DFT results

| crystal | symmetry | method | result |
|---|---|---|---|
| Cu15Al4Sn | P4/mmm | DFT-r2SCAN | Cu–Al nearest-neighbor distance 2.56 Å; shortest Cu–Cu bond length 2.56 Å; Cu–Sn nearest-neighbor distance 2.63 Å |
| SrHg | Pm-3m | DFT-r2SCAN | Sr–Hg nearest-neighbor distance 3.44 Å |